First-principles data

GGA-PBEsol run on trigonal Si₃GeSn₂ in P3m1, #156, neutral Sn on the Ge site, 24-atom cell finished: mean outward displacement of first-shell atoms from the defect site = 0.118 Å, displacement d_max of the most displaced host atom = 0.151 Å